Simulation summary

r2SCAN+rVV10 on rev-vdW-DF2 geometries gives an ordered monolayer of the amine C12H27N (R-NH2 → RNH2*, R = dodecyl) on uncoated beta-Ga$_{2}$O$_{3}$(010) (molecular coverage 4.37 nm⁻², 3 per periodic cell) (remark: not checked against measurements; the uncoated surface has a lower, rebuilt form; includes a rearrangement of the surface) a reaction energy per molecule relative to the uncoated surface and gas-phase molecules (negative = favorable) of -2.59 eV.

optB88-vdW on rev-vdW-DF2 geometries gives an ordered monolayer of the carboxylic acid C8H8O2 (R-COOH → RCOO* + H*, R = benzyl, H* on a surface anion) on bare wurtzite ZnO(10-10) (3.98 molecules per nm², 2 per cell) (remark: not checked against measurements) a reaction energy per molecule relative to the uncoated surface and gas-phase molecules (negative = favorable) of -2.77 eV.

r2SCAN+rVV10 on rev-vdW-DF2 geometries gives an ordered monolayer of the phosphonic acid C12H24F3O3P (R-PO(OH)2 → RPO3H* + H*, R = 12,12,12-trifluorododecyl, H* on a surface anion) on bare AlN(10-10) (3.24 molecules per nm², 1 per cell) (remark: not checked against measurements; protons moved, so the layer isn't quite the equation's product) a reaction energy per molecule relative to the uncoated surface and gas-phase molecules (negative = favorable) of -7.87 eV.

r2SCAN+rVV10 on rev-vdW-DF2 geometries predicts that an ordered monolayer of the amine C10H6F17N (R-NH2 → RNH2*, R = 1H,1H,2H,2H-perfluorodecyl) on clean TiN(100) (molecular coverage 3.2 nm⁻², 2 per periodic cell) (remark: not checked against measurements) has a reaction energy per molecule relative to the uncoated surface and gas-phase molecules (negative = favorable) of -1.84 eV and a substrate workfunction (WF) before SAM deposition of 2.79 eV.

optB88-vdW on rev-vdW-DF2 geometries gives an ordered monolayer of the phosphonic acid C8H19O3P (R-PO(OH)2 → RPO3H* + ½ H2, R = octyl) on bare θ-TaN(0001), ending in Ta (3.36 molecules per nm², 1 per cell) (remark: not checked against measurements; the uncoated surface has a lower, rebuilt form; a packing that reacted further is lower, so the layer may not last) a reaction energy per molecule relative to the uncoated surface and gas-phase molecules (negative = favorable) of -3.83 eV.

rev-vdW-DF2 predicts that an ordered monolayer of the carboxylic acid C8H8O2 (R-COOH → RCOO* + ½ H2, R = benzyl) on pristine Mo(110) (molecular coverage 3.58 nm⁻², 1 per periodic cell) (remark: not checked against measurements; a carboxylate has bent over, and binds through its carbon too) has a reaction energy per molecule relative to the uncoated surface and gas-phase molecules (negative = favorable) of -2.70 eV and a reaction energy per unit area relative to the uncoated surface and gas-phase molecules (negative = favorable) of -9.7 eV/nm².

optB88-vdW on rev-vdW-DF2 geometries gives an ordered monolayer of the phosphonic acid C11H23O3P (R-PO(OH)2 → RPO3H* + ½ H2, R = undec-10-enyl) on bare Pt(111) (4.28 molecules per nm², 2 per cell) (remark: not checked against measurements) a reaction energy per molecule relative to the uncoated surface and gas-phase molecules (negative = favorable) of -2.04 eV.

optB88-vdW on rev-vdW-DF2 geometries predicts that an ordered monolayer of the thiol C6H5F9S (R-SH → RS* + ½ H2, R = 1H,1H,2H,2H-perfluorohexyl) on pristine Au(111) (molecular coverage 2.29 nm⁻², 1 per periodic cell) (remark: not checked against measurements; without the metal adatoms that real thiolates bind; without the herringbone reconstruction) has a reaction energy per molecule relative to the uncoated surface and gas-phase molecules (negative = favorable) of -1.28 eV.

optB88-vdW on rev-vdW-DF2 geometries gives an ordered monolayer of the sulfonic acid C4H10O3S (R-SO3H → RSO3* + H*, R = butyl, H* on a surface anion) on uncoated hexagonal La$_{2}$O$_{3}$ (0001) (molecular coverage 2.99 nm⁻², 2 per periodic cell) (remark: not checked against measurements; includes a rearrangement of the surface) a reaction energy per molecule relative to the uncoated surface and gas-phase molecules (negative = favorable) of -3.08 eV.

optB88-vdW on rev-vdW-DF2 geometries predicts that an ordered monolayer of the aminosilane C10H16F9NSi (O-H* + R-SiMe2(NMe2) → O-SiMe2R* + HNMe2, R = 1H,1H,2H,2H-perfluorohexyl) on hydroxylated (0001) surface of α-Al$_{2}$O$_{3}$ with a bridging OH coverage of 15.3 per nm² (molecular coverage 3.41 nm⁻², 2 per periodic cell) (remark: not checked against measurements) has a reaction energy per molecule relative to the uncoated surface and gas-phase molecules (negative = favorable) of 0.21 eV.

rev-vdW-DF2 predicts that an ordered monolayer of the sulfonic acid C4H10O3S (R-SO3H → RSO3* + H*, R = butyl, H* on a surface anion) on bare rutile SnO2(110) (4.66 molecules per nm², 2 per cell) (remark: not checked against measurements; sensitive to the slab's thickness; not every molecule is bonded to the surface) has a reaction energy per molecule relative to the uncoated surface and gas-phase molecules (negative = favorable) of -2.33 eV and a reaction energy per unit area relative to the uncoated surface and gas-phase molecules (negative = favorable) of -10.9 eV/nm².

BEEF-vdW on rev-vdW-DF2 geometries predicts that an ordered monolayer of the aminosilane C15H35NSi (O-H* + R-SiMe2(NMe2) → O-SiMe2R* + HNMe2, R = undecyl) on 4H-SiC(0001), with one OH on each top Si atom (3.05 molecules per nm², 1 per cell) (remark: not checked against measurements; on the hexagonally stacked one of this polytype's two terraces; the reference surface relaxed to a lower form) has a reaction energy per molecule relative to the uncoated surface and gas-phase molecules (negative = favorable) of -0.52 eV.

optB88-vdW on rev-vdW-DF2 geometries predicts that an ordered monolayer of the alkene C13H24 (Si-H* + R-CH=CH2 → Si-CH2CH2R*, R = undec-10-enyl) on H/Si(111) (1 ML, on-top sites) (molecular coverage 5.21 nm⁻², 2 per periodic cell) (remark: not checked against measurements) has a reaction energy per molecule relative to the uncoated surface and gas-phase molecules (negative = favorable) of -1.85 eV.

BEEF-vdW on rev-vdW-DF2 geometries predicts that an ordered monolayer of the alkyne C6H10 (R-C≡CH → RCC* + ½ H2, R = butyl) on pristine Al(111) (molecular coverage 4.84 nm⁻², 1 per periodic cell) (remark: not checked against measurements; a thicker slab binds a little more weakly) has a reaction energy per molecule relative to the uncoated surface and gas-phase molecules (negative = favorable) of -0.59 eV.

rev-vdW-DF2 gives an ordered monolayer of the phosphonic acid C6H7O3P (R-PO(OH)2 → RPO3H* + H*, R = phenyl, H* on a surface anion) on clean RuO$_{2}$(110) (molecular coverage 5.1 nm⁻², 2 per periodic cell) (remark: not checked against measurements; r2SCAN+rVV10's magnetism here may be an artefact; not every molecule is bonded to the surface; protons moved, so the layer isn't quite the equation's product; without spin, though the layer may be magnetic) a reaction energy per molecule relative to the uncoated surface and gas-phase molecules (negative = favorable) of -2.50 eV and a reaction energy per unit area relative to the uncoated surface and gas-phase molecules (negative = favorable) of -12.8 eV/nm².

r2SCAN+rVV10 on rev-vdW-DF2 geometries gives an ordered monolayer of the thiol C8H18S (R-SH → RS* + H*, R = octyl, H* on a surface anion) on pristine m-ZrO$_{2}$(001) (molecular coverage 2.48 nm⁻², 2 per periodic cell) (remark: not checked against measurements; the surface may rebuild to a lower form; includes a rearrangement of the surface) a reaction energy per molecule relative to the uncoated surface and gas-phase molecules (negative = favorable) of -2.25 eV.

r2SCAN+rVV10 on rev-vdW-DF2 geometries predicts that an ordered monolayer of the sulfonic acid C10H5F17O3S (R-SO3H → RSO3* + ½ H2, R = 1H,1H,2H,2H-perfluorodecyl) on pristine Cu(100) (molecular coverage 2.63 nm⁻², 1 per periodic cell) (remark: not checked against measurements) has a reaction energy per molecule relative to the uncoated surface and gas-phase molecules (negative = favorable) of -2.56 eV and a substrate workfunction (WF) before SAM deposition of 4.66 eV.

optB88-vdW on rev-vdW-DF2 geometries gives an ordered monolayer of the amine C4H11N (R-NH2 → RNH2*, R = butyl) on pristine Ag(111) (molecular coverage 5.56 nm⁻², 2 per periodic cell) (remark: not checked against measurements; not every molecule is bonded to the surface) a reaction energy per molecule relative to the uncoated surface and gas-phase molecules (negative = favorable) of -0.99 eV.

BEEF-vdW on rev-vdW-DF2 geometries gives an ordered monolayer of the carboxylic acid C13H26O2 (R-COOH → RCOO* + ½ H2, R = dodecyl) on bare Ni(111) (3.85 molecules per nm², 1 per cell) (remark: not checked against measurements) a reaction energy per molecule relative to the uncoated surface and gas-phase molecules (negative = favorable) of -1.37 eV and a substrate workfunction (WF) before SAM deposition of 5.28 eV.

rev-vdW-DF2 gives an ordered monolayer of the phosphonic acid C6H6F9O3P (R-PO(OH)2 → RPO3H* + H*, R = 1H,1H,2H,2H-perfluorohexyl, H* on a surface anion) on bare anatase TiO2(101) (2.58 molecules per nm², 1 per cell) (remark: not checked against measurements) a reaction energy per molecule relative to the uncoated surface and gas-phase molecules (negative = favorable) of -2.64 eV and a reaction energy per unit area relative to the uncoated surface and gas-phase molecules (negative = favorable) of -6.8 eV/nm².

r2SCAN+rVV10 on rev-vdW-DF2 geometries gives an ordered monolayer of the alcohol C12H26O (R-OH → RO* + ½ H2, R = dodecyl) on clean NiAl(110) (molecular coverage 3.46 nm⁻², 2 per periodic cell) (remark: not checked against measurements) a reaction energy per molecule relative to the uncoated surface and gas-phase molecules (negative = favorable) of -1.78 eV and a substrate workfunction (WF) before SAM deposition of 4.86 eV.

r2SCAN+rVV10 on rev-vdW-DF2 geometries gives an ordered monolayer of the carboxylic acid C13H23F3O2 (R-COOH → RCOO* + ½ H2, R = 12,12,12-trifluorododecyl) on pristine W(110) (molecular coverage 4.72 nm⁻², 1 per periodic cell) (remark: not checked against measurements; a carboxylate has bent over, and binds through its carbon too) a reaction energy per molecule relative to the uncoated surface and gas-phase molecules (negative = favorable) of -3.38 eV.

optB88-vdW on rev-vdW-DF2 geometries gives an ordered monolayer of the carboxylic acid C12H22O2 (R-COOH → RCOO* + ½ H2, R = undec-10-enyl) on pristine Rh(111) (molecular coverage 4.6 nm⁻², 2 per periodic cell) (remark: not checked against measurements) a reaction energy per molecule relative to the uncoated surface and gas-phase molecules (negative = favorable) of -2.14 eV.

BEEF-vdW on rev-vdW-DF2 geometries predicts that an ordered monolayer of the amine C4H11N (R-NH2 → RNH2*, R = butyl) on pristine Ta(110) (molecular coverage 3.72 nm⁻², 2 per periodic cell) (remark: not checked against measurements) has a reaction energy per molecule relative to the uncoated surface and gas-phase molecules (negative = favorable) of -0.94 eV and a substrate workfunction (WF) before SAM deposition of 5.01 eV.